* GaNaP (space group C2/m): GGA-PBEsol average distance from the P site to its 7 nearest neighbors 2.707 Å